When a neutral H interstitial in MgAgSb [I-4m2] (under +1.2% of biaxial strain in the (001) plane, 24-atom cell) is calculated with DFT (LDA), the density of states within about 0.4 eV of the Fermi level is 0.178 states/eV per atom.
We ran DFT (LDA) on the (11-20) facet of InAl2P2As [No. 156] (slab thickness = 6.0 Å) and found that its electron affinity is 5.05 eV.